Calculated properties

rhombohedral ordered Ge$_{0.25}$Si$_{0.75}$ (11-20) surface (R3m, no. 160), 7.8-Å-thick slab passivated with hydrogen; r2SCAN; valence band maximum below the vacuum level: 4.83 eV